Co(VO)2(PO4)2 [P21/c, No. 14] / r2SCAN+U / rms displacement u_rms of P along [100] at T = 298 K 0.058 angstrom / P rms displacement from equilibrium along b, ⟨u_b²⟩^(1/2), at 298 K 0.060 angstrom / rms thermal displacement of P atoms parallel to c at 298 K 0.068 angstrom / rms displacement u_rms of O along [100] at T = 298 K 0.089 angstrom / O rms displacement from equilibrium along b, ⟨u_b²⟩^(1/2), at 298 K 0.083 angstrom / rms thermal displacement of O atoms parallel to c at 298 K 0.090 angstrom